Simulation summary

- GeScSbSe4, 2D form, bilayer, parallel stacking, Se over Sc: PBE+D3(BJ) binding energy per unit area between the two layers 0.367 J/m2
- bismuth trisulfide (Bi2S3), 2D form, double layer, interlayer rotation 180°, S–S eclipsed across the interface: PBE+D3(BJ) binding energy per unit area between the two layers 0.194 J/m2
- InSbSe2Te, 2D form, bilayer, parallel stacking, Te over Se: PBE+D3(BJ) binding energy per unit area between the two layers 0.250 J/m2
- HfSSe, 2D form, bilayer, parallel stacking, S over Hf: PBE+D3(BJ) binding energy per unit area between the two layers 0.351 J/m2